Computed values

[r²SCAN] Ti at the Σ13 (510) symmetric tilt grain boundary about [001] in fcc Cu, substituting for Cu 3.5 Å from the boundary plane, one solute atom per 0.98 nm² (remark: this method missed its lab check): solute segregation energy, referenced to a substitutional site in bulk Cu (negative values favour segregation) = -0.15 eV